titanium tantalum chromium carbide (TiTaCr$_{2}$C$_{4}$) [R$\bar{3}$m, #166], constrained to the ZrTaCr$_{2}$C$_{4}$ lattice | PBEsol (remark: doubtful) | net moment: 0.42 μB/atom
Ti2VSSe5 [P3m1], on the lattice of Hf2VSSe5 | r²SCAN+D3(BJ) | net moment: 0.12 μB/atom